r2SCAN molecular dynamics predicts that the Al PKA in AlF3 (α-AlF3 structure, struck atom bonded to 6 F, 176-atom cell, T = 0 K, recoil along [1 -0.14 -0.86 -0.18] (four-index hexagonal axes), 22° off the nearest bond vector, passing 0.5 Å from the F atom 4.1 Å ahead, one 56.3 eV recoil run) has a displacement of the primary knock-on atom from its lattice site at 3.37 fs of 0.66 Å, a displacement of the primary knock-on atom from its lattice site at 5.11 fs of 0.95 Å, a displacement of the primary knock-on atom from its lattice site at 7.07 fs of 1.20 Å, a displacement of the primary knock-on atom from its lattice site at 10.78 fs of 1.61 Å, a displacement of the primary knock-on atom from its lattice site at 16.58 fs of 2.22 Å and a displacement of the primary knock-on atom from its lattice site at 24.55 fs of 3.02 Å. r2SCAN molecular dynamics gives a recoiling Se atom in WSe2 (2H polytype, bonded to 3 W, 168-atom cell at 0 K, at r2SCAN+rVV10's lattice, kicked about 3° off [11-20], 47° from pointing at a bonded neighbour, on a line that passes 0.2 Å from the Se atom 3.3 Å ahead, one trajectory after a recoil of 29.7 eV) a displacement of the primary knock-on atom from its lattice site at 60.79 fs of 2.50 Å, a displacement of the primary knock-on atom from its lattice site at 91.85 fs of 2.94 Å, a displacement of the primary knock-on atom from its lattice site at 141.93 fs of 2.76 Å, a displacement of the primary knock-on atom from its lattice site at 206.41 fs of 2.30 Å, a displacement of the primary knock-on atom from its lattice site at 308.83 fs of 3.73 Å and a displacement of the primary knock-on atom from its lattice site at 465.91 fs of 3.09 Å.